We ran DD-r2SCANH on a neutral Nb antisite on the Te site (Nb<sub>Te</sub>) (4-fold site) in CoNbTe<sub>2</sub> (space group P3m1) (supercell of 36 atoms) and found that its calculated widest band gap in the vicinity of the Fermi level is 0.681 eV, its calculated energy gap between occupied and unoccupied states is 0.681 eV, its net spin magnetisation per cell is 5 μ_B and its largest local spin magnetic moment μ<sub>spin</sub> is 2.226 μ_B.
We ran optB88-vdW on a (010) thin film of Rh<sub>3</sub>ScY<sub>2</sub> (slab thickness ca. 14 Å, Miller indices {110} referred to the underlying cubic lattice) and found that its electron work function is 3.68 eV.
We ran r²SCAN on the (10-11) surface plane of Pt<sub>6</sub>Co<sub>7</sub> (space group R-3m) (4.0 Å slab) and found that its surface energy γ is 2.02 J/m².
When RbSrSb (space group P4/nmm) is calculated with TASK, the calculated band gap E<sub>g</sub> is 2.92 eV.
When CoAsTe (space group P2<sub>1</sub>3) is calculated with r2SCAN+rVV10, the reciprocal of the direction-averaged inverse hole effective mass is 0.331 mₑ.
When a neutral O monovacancy (V<sub>O</sub>) (next to 1 Ag, 2 Pt and 1 Sc) in PtAgScO<sub>4</sub> (space group Imma) (28-atom simulation cell, with respect to the elemental phases) is calculated with MACE-MPA-0 (machine-learned potential), the defect formation energy is 2.54 eV.
We ran r²SCAN on a neutral Ir antisite on the Si site (Ir<sub>Si</sub>) (site 2 of 2) in Ir<sub>2</sub>CaSrSi<sub>2</sub> (space group P4mm) (supercell of 24 atoms) and found that its average nearest-neighbor outward relaxation at the defect site is -0.044 angstrom and its maximum host-atom displacement Δr<sub>max</sub> is 0.213 angstrom.
We ran SCAN+rVV10 on Ni<sub>4</sub>IrCa<sub>2</sub>Sb<sub>3</sub> (space group C222) and found that its density of states within about 0.4 eV of the Fermi energy is 0.801 states/eV per atom.
When a neutral Ba monovacancy (V<sub>Ba</sub>) in Al<sub>7</sub>ZnBa<sub>2</sub> (space group P-4m2) (40-atom simulation cell, with respect to the elemental phases) is calculated with MACE-MPA-0 (machine-learned potential), the defect formation energy is 3.03 eV.
We ran HSE06 on Ta<sub>3</sub>YN<sub>6</sub> (space group P2<sub>1</sub>/m) and found that its calculated widest band gap in the vicinity of the Fermi level is 1.340 eV and its calculated energy gap between occupied and unoccupied states is 1.340 eV.
When the (001) surface of KCl2 (space group C2/m) (8.8 Å film) is calculated with HLE17, the EA is 5.73 eV.
When a neutral S antisite on the Au site (S<sub>Au</sub>) in AlCu<sub>2</sub>AuS<sub>4</sub> (space group I-42m) (32-atom simulation cell, with respect to the elemental phases) is calculated with HSE06 (remark: doubtful: it includes the strain energy of another functional's geometry), the defect formation energy is 1.07 eV.
When the (010) surface plane of Ca<sub>5</sub>SrSe<sub>6</sub> (space group C2/m) (18.9 Å slab) is calculated with r2SCAN+D3(BJ), the EA is 2.54 eV.
We ran HSEsol on Ru substituting for Al in chalcopyrite CuAlSe2 (space group I-42d) (1 in 10) (remark: doubtful) and found that its calculated widest band gap in the vicinity of the Fermi level is 0.793 eV and its calculated energy gap between occupied and unoccupied states is 0.793 eV. As measured, undoped CuAlSe2 (chalcopyrite, I-42d) has a band gap of 2.67 eV.
We ran GGA-PBEsol on Ru incorporated on the Sn sublattice (Ru<sub>Sn</sub>) in SnSr<sub>2</sub>O<sub>4</sub> (space group P4<sub>2</sub>/ncm) (1-in-4 replacement) and found that its net spin magnetisation per cell is 2 μ_B and its largest local spin magnetic moment μ<sub>spin</sub> is 1.156 μ_B.
When a neutral S antisite on the Se site (S<sub>Se</sub>) (next to 3 Cd and 1 Pb) in Cd<sub>3</sub>Pb<sub>3</sub>S<sub>4</sub>Se<sub>2</sub> (space group Cm) (36-atom simulation cell, with respect to the elemental phases) is calculated with GGA-PBEsol, the defect formation energy is -0.16 eV.
We ran GGA-PBEsol on a neutral C interstitial in Pt5Cu (space group P4/mmm) (24-atom cell, Pt-rich) and found that its defect formation energy is 1.97 eV.
We ran GGA-PBEsol on Hf<sub>5</sub>Sc<sub>3</sub>P<sub>8</sub> (space group R-3m) and found that its formation energy is -1.44 eV per atom.
We ran GGA-PBEsol on the (11-20) surface plane of Zn<sub>3</sub>Sr (space group R-3m) (6.5 Å slab) and found that its density of states within about 0.2 eV of the Fermi energy is 0.642 states/eV per atom.
When SnZrGe<sub>2</sub>Si<sub>4</sub>O<sub>16</sub> (space group Cm) is calculated with MS2 (remark: doubtful: it includes the strain energy of another functional's geometry), the formation energy is -2.43 eV per atom.
We ran GGA-PBEsol on the (110) surface plane of Pd<sub>2</sub>ScY (space group Fm-3m) (7.1 Å slab) and found that its surface energy γ is 1.20 J/m².
We ran r²SCAN on a neutral Au monovacancy (V<sub>Au</sub>) in CuAuPt<sub>4</sub> (space group P4/mmm) (supercell of 24 atoms) and found that its density of states within about 0.4 eV of the Fermi energy is 1.089 states/eV per atom.
When the (10-11) surface plane of Mo<sub>3</sub>Nb<sub>2</sub> (space group R-3m) (11.2 Å slab) is calculated with r2SCAN+rVV10, the electron work function is 3.48 eV.
We ran r2SCAN+SOC on the (10-10) surface plane of IrZrP (space group P-62m) (5.5 Å slab) and found that its density of states within about 0.2 eV of the Fermi energy is 0.676 states/eV per atom.